DFT results

ZnBi2O2F4 [P21/c]
functional: HSE06 hybrid DFT
calculated band gap: 4.3 eV

Ba5Bi6O18 [P321]
functional: r2SCAN meta-GGA
calculated band gap: 0.0 eV

In2Se2S [P61]
functional: DD-RSH-CAM with spin-orbit coupling
calculated band gap: 2.4 eV

CrYO4F [C2/m]
functional: r2SCAN meta-GGA
calculated band gap: 2.7 eV